First-principles data

Task: estimate the HSE06+D3 result for ordered InTe0.5Se0.5 (space group Cm, #8) (uniaxially strained by +3% along [010]).
Answer: lowest zone-center optical phonon frequency (negative if imaginary) 59.99 cm⁻¹